Simulation summary

amorphous InGaZnO4, O atom (bonded to 2 In and 1 Ga; 2.50 Å from the defect) at interstitial H (charge -1; as a hydroxyl; nearest metals Zn at 2.4 Å, Ga at 2.4 Å, Zn at 2.7 Å, In at 3.1 Å and In at 3.3 Å) / r2SCAN (remark: not checked against measurements; a learned potential made the glass; metals trap two of the electrons, and in HSE06 such forms are almost never as stable as charge +1; includes a lasting rearrangement of the glass; without the cell's charged background, about 0.2 eV higher per unit of positive charge; with the core hole its sign may differ) / initial-state O 1s binding-energy shift (relative to its element's mean in the defect-free film): -0.23 eV / initial-state O 1s binding-energy shift (relative to the same atom without the defect): 0.13 eV